Calculated properties

thermal ALD of Pt on Pt(111) using Pt(CH₃)₂(COD) followed by NH₃, doses: 10 Pa for 2 s then 100 Pa for 10 s, with 5 s purges, cod: 1,5-cyclooctadiene
functional: a mean-field microkinetic model on r²SCAN+rVV10//rev-vdW-DF2 (worse than guessing on published processes)
remark: this model missed its lab check; the precursor already loosens a ligand as it lands; the model has no sink for the precursor's carbon, so any that stays limits growth; no growth of Pt, with solid C favoured; that may be false, as this functional puts deposition too far uphill
net number of Pt atoms deposited per unit area per cycle at 100 °C: 0.00 atoms/nm²
net number of Pt atoms deposited per unit area per cycle at 200 °C: 0.00 atoms/nm²
net number of Pt atoms deposited per unit area per cycle at 300 °C: 0.00 atoms/nm²